| formula | case | method | remark | result |
|---|---|---|---|---|
| AlN | Si_Al, charge state +1, free-carrier scattering neglected, directionally averaged | PBEsol (partly with r²SCAN force constants) + T-matrix and Boltzmann transport | the same calculation in r2SCAN missed its lab check on dopants that give free carriers; the defect's scattering is probably a little low | phononic thermal conductivity at 300 K with 1 × 10¹⁷ defects per cubic centimeter 313 W/mK; κph (T = 300 K, n_def = 1 × 10¹⁸ cm⁻³) 312 W/mK; lattice thermal conductivity (LTC) with 1 × 10^19 defects/cm^3 at T = 300 K 308 W/mK; phononic thermal conductivity at 300 K with 1 × 10²⁰ defects per cubic centimeter 277 W/mK; lattice thermal conductivity at 300 K for a defect concentration of 1 × 10²¹ cm⁻³ 173 W/mK |
| beta-Si₃N₄ | Os_Si, μ_tot(q = -4) = 2 μB, μ_tot(q = -5) = 1 μB, q = -4 in a metastable atomic configuration | DD-r²SCAN | one charge is never the lowest (negative U); an unsure charge correction; such values missed their lab check | Franck–Condon shift dFC in charge state -4, from the geometry of charge state -5 0.74 eV; Huang–Rhys factor S for relaxation in charge state -4 from the geometry of charge state -5 14; effective harmonic phonon energy of the q = -4 potential energy curve in the -4/-5 configuration coordinate diagram 42 meV; Franck–Condon shift dFC in charge state -5, from the geometry of charge state -4 0.78 eV; Huang–Rhys factor S for relaxation in charge state -5 from the geometry of charge state -4 15; effective harmonic phonon energy of the q = -5 potential energy curve in the -4/-5 configuration coordinate diagram 44 meV |
| the gas-phase ion-pair formation e⁻ + MoCl5(OH) → MoCl5⁺ + OH⁻ + e⁻ | - | ωB97M-V//ωB97X-D3(BJ) | not checked against measurements | thermochemical onset at 0 K 9.46 eV |
| splitting of Si(OSiH₃)₃–CH₃ (a cluster mimicking low-k organosilica) at the Si–C bond by H₃PO₄ under aqueous conditions | 3 additional explicit water molecules, 1 M etchant, direct pathway without adduct formation | ωB97M-V/C-PCM//B3LYP-D4 | this method missed its lab check; the change with temperature is unreliable | log10 of the Eyring rate constant per bond (s⁻¹) at 80 °C and 1 M etchant -17.6; log10 of the Eyring rate constant per bond (s⁻¹) at 160 °C and 1 M etchant -14.1 |
| the gas-phase dissociative ionization e⁻ + GaMe2(NHMe) → GaMe(NHMe)⁺ + CH3 + 2 e⁻ | - | CCSD(T)//ωB97X-D3(BJ) | not checked against measurements | thermochemical onset at 0 K 9.51 eV |
| metathesis reaction Co(CH₂CHCH₂)(CO)₃ + SiH₂Cl₂ → CoCl(CO)₃ + SiH₂ClCH₂CHCH₂ in the gas phase | - | transition-state theory with Eckart tunneling on r²SCAN-D4//ωB97X-D3(BJ) | not checked against measurements; needs a change of spin, so may be far slower | log10 k (k in cm³ molecule⁻¹ s⁻¹, 100 °C, triplet path, high-pressure limit) -38.6; log10 k (k in cm³ molecule⁻¹ s⁻¹, 200 °C, triplet path, high-pressure limit) -33.3; log10 k (k in cm³ molecule⁻¹ s⁻¹, 300 °C, triplet path, high-pressure limit) -29.8; log10 k (k in cm³ molecule⁻¹ s⁻¹, 400 °C, triplet path, high-pressure limit) -27.3 |
| free-standing α-Ga₂O₃(011̄2) slab (corundum, R3̄c) with 8 cation layers | Miller indices referred to a 5.0 × 5.0 × 13.4 Å cell, 1 H₂O adsorbed per 27 Å² surface cell on each side | r²SCAN+rVV10 | not checked against measurements | ⟨M–O⟩ bond length of 3-coordinated surface O atoms 1.95 angstrom; mean Bader charge of 3-coordinate oxygen at the surface -1.28 e; ⟨M–O⟩ bond length of 4-coordinated surface O atoms 2.01 angstrom; mean Bader charge of 4-coordinate oxygen at the surface -1.30 e; average M–OH bond length for surface OH coordinated to 1 cation 1.86 angstrom; average net charge from Bader analysis of surface OH coordinated to 1 metal center -0.67 e |
| zincblende GaN doped with O on 6.25% of anion sites and compensated by vacancies on 2.08% of cation sites | σ = 0, Ga₄₇N₄₅O₃ supercell | r²SCAN+rVV10 | the same calculation in HSE06 missed its lab check | calculated bandgap (counting any defect levels) 1.59 eV |
| zinc blende GaN with Ca on 8.33% of the cation sites and Ti on 8.33% of the cation sites | stress-free, one quasi-random Ga40Ca4Ti4N48 cell | r²SCAN+rVV10 | - | effective coordination of Ga atoms 4.0; mean Ga bond length 1.952 angstrom; effective coordination of Ti atoms 3.9; mean Ti bond length 1.924 angstrom; effective coordination of Ca atoms 4.0; mean Ca bond length 2.247 angstrom |
| Al(CH₃)₂Br* → Al(CH₃)₂* + Br* on Mo(110) | - | harmonic transition-state theory on RPBE//rev-vdW-DF2 | an earlier saddle may be higher; a reactant or product has no intact minimum | log₁₀(k_−1/s⁻¹), reverse step, per site with θ = 1 for each reacting adsorbate, T = 300 °C 9.8 |
| gas-phase ion-pair formation e⁻ + MgHEt → MgH⁺ + C2H5⁻ + e⁻ | - | CCSD(T)//ωB97X-D3(BJ) | not checked against measurements | thermochemical onset at 0 K 9.58 eV |
| amorphous HfO₂ with 6.7 OH per 100 Å² of surface | reaction O-H* + Hf(NEtMe)4 → O-Hf(NEtMe)3* + HNEtMe (Hf(NEtMe)4 = tetrakis(ethylmethylamido)hafnium) at a full inhibitor layer of aniline (bound by aniline + OH* → C6H6N* + H2O; 4.2 per nm²), in-plane cell area 1.19 nm², pressure of the gas 10 Pa | transition-state theory on optB88-vdW//r²SCAN+rVV10 | not checked against measurements; a surface atom is drawn up, over an unknown barrier; an unconfirmed saddle; crowded by its periodic images; one patch of a glass that a learned potential made; with estimated vibrations | Arrhenius activation energy of the reaction from the adsorbed state at 250 °C 2.03 eV; log10(k/s⁻¹) from the adsorbed state at 250 °C -10.2 |
| five-coordinate site of α-AlF₃(011̄2) | reaction Al* + 3 F* + SiH4(g) → Al vacancy + AlHF2(g) + SiH3F(g) at a top Al atom (originally bonded to 5 F), surface area of 1.92 nm² per cell | RPBE//r²SCAN+rVV10 | r2SCAN+rVV10 missed its lab check on which materials etch | overall ΔE per removed atom 3.69 eV |
| aq. reaction producing NH₃ + Ge(OH)₃(OOH) from H₂O₂ + Ge(OH)₃(NH₂) | un-ionized molecules at 1 M in pure water, without explicit solvation | r²SCAN-D4/SMD//B3LYP-D4 | checked against only a few measurements | G(products) − G(reactants) at 25 °C -7.9 kJ/mol |
| clean Co(0001) surface | surface Co atom (bonded to 9 Co, and to C of the adsorbate; 0.1 Å above the adsorbate-free surface's top heavy atom; one of 5 alike) beside the adsorbed product of the step Ru(dmbd)(CO)3 → Ru(dmbd)(CO)2* + CO* (dmbd = 2,3-dimethylbutadiene), at a coverage of 1.19/nm² | r²SCAN+rVV10 | the product may have lower forms | minimum Co–Co bond length 2.45 angstrom; d_max(Co–Co) 2.54 angstrom; substrate–adsorbate bond distance d(Co–C) 1.99 angstrom |
| one absorbed water molecule (undissociated or split into a hydroxyl pair) in an amorphous oxide with cation ratio In:Ga:Zn = 1:1:2 | at a site beside a void where it rests at charge 0 as two hydroxyls, with O bonded to Ga at 1.85 Å, Zn at 2.07 Å, and O bonded to Zn at 2.03 Å, In at 2.19 Å, Zn at 2.44 Å | r2SCAN | a learned potential made the glass; not checked against measurements, and a related check on crystals missed; one site in one model | reaction energy for dissociation of the molecule into two hydroxyls -0.53 eV |
| the reaction CH3C(CH)O* → CH3C(C)O* + H* on Al-terminated RuAl(100) | - | RPBE//rev-vdW-DF2 | not checked against measurements | surface reaction energy ΔE, each adsorbate in its own cell 0.50 eV |
| Zn,O-codoped wurtzite GaN with 2.08% of the cation sites occupied by Zn and 2.08% of the anion sites by O | zero external stress, single Ga₄₇ZnN₄₇O SQS cell, lowest-lying free (unconstrained) switching path found, 48-f.u. cell | HSE06 on r²SCAN+rVV10 geometries | not checked against measurements | ferroelectric switching barrier 109.3 meV per formula unit |
| amorphous oxide with a metal composition of In:Ga:Zn = 3:1:1 | O atom (bonded to 4 In; 3.82 Å from the defect) at interstitial H (charge +1; as a hydroxyl; nearest metals In at 2.4 Å, In at 2.5 Å, In at 2.6 Å, Ga at 3.1 Å and In at 3.1 Å) | LAK on r²SCAN geometries | such values missed their lab check; a learned potential made the glass | ¹⁷O NMR quadrupolar coupling parameter C_Q 2.42 MHz |
| PH₃* dissociation to PH₂* + H* on the NiSi(111) surface exposing both Ni and Si | - | harmonic transition-state theory on rev-vdW-DF2 | this method missed its lab check on barriers | log₁₀ of the forward rate constant kf (s⁻¹) at 200 °C 9.8; log₁₀ of the forward rate constant kf (s⁻¹) at 300 °C 10.3; log₁₀ of the forward rate constant kf (s⁻¹) at 400 °C 10.6; log₁₀(k_−1/s⁻¹), reverse step, per site with θ = 1 for each reacting adsorbate, T = 300 °C 2.9; log10 of the reactive sticking coefficient at 300 °C -0.1 |
| amorphous SiO2 with 4.1 OH per nm² | band of the rock of CH3 bonded to N (the 3rd highest in wavenumber of 4 such; one mode per cell) at the reacting site before the step O-H* + O-SiMe2(NMe2)* → (O)2SiMe2* + HNMe2 (earlier: SiMe2(NMe2)2 binds at O-H and loses NMe2 as HNMe2), 1.5 nm² cell | PBEsol | not checked against measurements; one small patch, and a learned potential made the glass; rough, from few k-points | absolute IR intensity A per cell (E ∥ surface, both directions summed) 1.3 km/mol |
| dissociation step cyclo[CH₂CHCHCHCHCH]_ads → C₆H₆_ads + H_ads on the Rh(211) slab | - | harmonic transition-state theory on optB88-vdW//rev-vdW-DF2 | the same calculation in rev-vdW-DF2 missed its lab check on barriers | log₁₀ of the forward rate constant kf (s⁻¹) at 200 °C 9.1; log₁₀ of the forward rate constant kf (s⁻¹) at 300 °C 9.8; log₁₀ of the forward rate constant kf (s⁻¹) at 400 °C 10.3; log₁₀(k_−1/s⁻¹), reverse step, per site with θ = 1 for each reacting adsorbate, T = 300 °C 3.8 |
| anatase TiO₂(001) with 4.7 terminal OH nm⁻², after Cl substitution of 4.7 OH nm⁻² | surface area of 1.28 nm² per cell | HSE06//r²SCAN+rVV10 | - | highest occupied state of the slab's upper half relative to the vacuum level -8.50 eV; conduction band edge of the slab's upper half on the absolute (vacuum) scale -5.56 eV |
| clean Ru(0001) surface | reaction Hf(NMe2)4 → C8H23HfN4* + H* (by C-H scission; Hf(NMe2)4 = tetrakis(dimethylamido)hafnium) at a full inhibitor layer of trimethylamine (bound by NMe3 → C3H8N* + ½ H2; 3.2 per nm²), in-plane cell area 1.57 nm², pressure of the gas 10 Pa | transition-state theory on r²SCAN+rVV10 | not checked against measurements; assumes that the H is carried off; with estimated vibrations | log10 of the net rate per site in s⁻¹ at 150 °C, for this reaction in the absence of competing ones -10.8; log10 of the net rate per site in s⁻¹ at 250 °C, for this reaction in the absence of competing ones -10.1; log10 of the net rate per site in s⁻¹ at 350 °C, for this reaction in the absence of competing ones -9.5 |